According to r2SCAN+rVV10, MgZn<sub>2</sub>S<sub>3</sub> in Cmc2<sub>1</sub>, orthorhombic has a lattice thermal conductivity along a at 300 K by the Boltzmann equation in r2SCAN of 14.56 W/(m K), a lattice thermal conductivity along b at 300 K by the Boltzmann equation in r2SCAN of 15.52 W/(m K), a lattice thermal conductivity along c at 300 K by the Boltzmann equation in r2SCAN of 17.01 W/(m K), a free path beyond which half of the heat is carried at 300 K by the Boltzmann equation in r2SCAN of 261.8 nm, a mean lattice thermal conductivity with one isotope of each element at 300 K by the Boltzmann equation in r2SCAN of 16.20 W/(m K) and a share of the heat-carrying phonons' scattering that is by four-phonon collisions at 300 K by the Boltzmann equation in r2SCAN of 11.2 %.

At the r2SCAN+rVV10 level, Sc<sub>2</sub>Pd in Fd-3m, cubic shows a net magnetic moment of 0.0 μB/atom.

According to the Boltzmann equation for a metal (r2SCAN, scaled by Ziman's formula, with PBEsol's spin-orbit correction), ordered Hf<sub>0.5</sub>Ti<sub>0.5</sub>N in P6<sub>3</sub>/mmc, hexagonal (spin-orbit: if heavy) has a phonon-limited resistivity at 77 K by Ziman's formula in r2SCAN, with any correction for spin-orbit coupling of 4.24 μΩ cm.

At the the Boltzmann equation for a metal (on r2SCAN's electron-phonon coupling, with PBEsol's spin-orbit correction) level, Zr<sub>4</sub>AuIn<sub>3</sub> in P4/mmm, tetragonal shows a mean free path of electrons at 300 K in r2SCAN, with any correction for spin-orbit coupling of 7.0 nm, a phonon-limited resistivity at 300 K of 27.01 μΩ cm, a resistivity at 300 K of a square wire 8 nm wide in r2SCAN, with any correction for spin-orbit coupling of 28.2 μΩ cm, a Drude lifetime of the electrons at 300 K in r2SCAN, with any correction for spin-orbit coupling of 11.9 fs, a ratio of the highest to the lowest resistivity by direction in r2SCAN, with any correction for spin-orbit coupling of 3.50 and a phonon-limited resistivity at 300 K along the best direction in r2SCAN, with any correction for spin-orbit coupling of 20.58 μΩ cm.

According to r2SCAN, from the Fermi surface, ordered Hf<sub>0.25</sub>Zr<sub>0.75</sub>N in R-3m, rhombohedral has a mean plasma frequency of 7.91 eV.

According to r2SCAN, the (110) surface of Ag2CdSiSe3S in Pmn21 has a surface energy of 0.2 J/m2.

According to r2SCAN, indium arsenate in P2<sub>1</sub>/c, monoclinic has an electronic permittivity by r2SCAN of 4.44.

According to r2SCAN, the (20-1) facet of K<sub>4</sub>ThO<sub>4</sub> in C2/m, monoclinic has a surface energy of 0.3 J/m2.

According to r2SCAN+rVV10, ordered CdSe<sub>0.8</sub>S<sub>0.2</sub> in R3m, rhombohedral has a volume of 28 Å³/atom.

According to HSE06, K<sub>2</sub>HgSnSe<sub>4</sub> in I-42m, tetragonal has a lattice thermal conductivity along a at 300 K by the Boltzmann equation in HSE06 of 0.37 W/(m K), a lattice thermal conductivity along b at 300 K by the Boltzmann equation in HSE06 of 0.37 W/(m K), a lattice thermal conductivity along c at 300 K by the Boltzmann equation in HSE06 of 1.25 W/(m K), a free path beyond which half of the heat is carried at 300 K by the Boltzmann equation in HSE06 of 8.4 nm, a mean lattice thermal conductivity with one isotope of each element at 300 K by the Boltzmann equation in HSE06 of 0.67 W/(m K) and a share of the heat-carrying phonons' scattering that is by four-phonon collisions at 300 K by the Boltzmann equation in HSE06 of 18.7 %.

At the r2SCAN level, Ho<sub>3</sub>VO<sub>6</sub> in R-3, rhombohedral (remark: 4f moments left out; the magnetic order is undecided) shows a largest atomic moment of 1.58 μB, a magnetisation of 0.18 T and a lead of parallel spins over the best other order of 0.0 meV per magnetic atom.

According to r2SCAN+U, BaNi<sub>2</sub>F<sub>6</sub> in P-31m, trigonal (remark: the magnetic order is undecided) has a net magnetic moment of 0.4 μB/atom.